Compound & Symmetry & System & Functional & Remark & Result \\
\hline
Nb$_{5}$Te & Cmmm, No. 65 & (010) facet, 6.9 Å thick film & TASK & - & work function φ 4.40 eV \\
In3GaTeSeS2 & Pm & - & PET-OMAD-S+D3(BJ) (machine-learned potential) & doubtful: it relaxed to a cell whose proportions differ from the given one's by over 8% & ΔE$_{f}$ -0.46 eV per atom \\
Cu$_{2}$S$_{3}$Si & Imm2, No. 44 & - & r²SCAN+D4 & - & volume per atom 17.2 A^3/atom \\
In2PSb & Amm2 & (110) surface, 6.4 Å film & N12 & - & DOS near E$_{F}$ (about ±0.2 eV) 0.407 states/eV per atom \\
Mo$_{3}$S$_{7}$SnTe & P3m1, No. 156 & - & HISS & - & DOS near E$_{F}$ (about ±0.4 eV) 0.052 states/eV per atom \\
ordered In$_{0.75}$Ga$_{0.25}$Te$_{0.25}$Se$_{0.5}$S$_{0.25}$ & P2/m, No. 10 & - & PET-MAD-S 1.6+D3(BJ) (machine-learned potential) & - & volume per atom 28.8 A^3/atom \\
Al7P6Sb & R3 & - & r²SCAN & - & cell length a 10.42 Å; unit cell dimension c 9.653 Å \\
TaTi & P4/mmm, No. 123 & (110) facet, 8.2 Å thick film & r²SCAN & - & average nearest-neighbour interatomic distance 2.756 Å; film thickness (nucleus to nucleus) 6.409 Å; shortest interatomic distance 2.732 Å \\
WV2IrO8 & Imm2 & - & r²SCAN & doubtful & frequency of the lowest Γ-point optical mode (negative values denote imaginary frequencies) 106.7 cm-1 \\
Y2TeSe & R3m & P substituting for Se, 1 in 7 & MS-B86bl & - & DOS near E$_{F}$ (about ±0.4 eV) 0.284 states/eV per atom \\
Ti2TaMo6 & C2/m & (100) surface, 7.7 Å film & rev-vdW-DF2 & - & work function φ 3.68 eV \\
ordered Ba$_{0.5}$Ca$_{0.5}$Mn$_{2}$Bi$_{2}$ & Pm, No. 6 & - & HSE06 & not the ground state; doubtful: it relaxed to a cell whose proportions differ from the given one's by over 8% & volume per atom 30.0 A^3/atom \\